HSE06 predicts that a neutral oxygen monovacancy (V_O) (site 1 of 3) in SrGd2Al2O7 (strontium gadolinium aluminum oxide) (I4/mmm) (simulation box of 48 atoms) has a calculated widest DOS gap near the Fermi level E_F of 4.285 eV, a calculated energy gap between occupied and unoccupied states of 0.228 eV, a total spin magnetic moment of the cell of 56 μ_B and a largest on-site spin moment of 6.931 μ_B.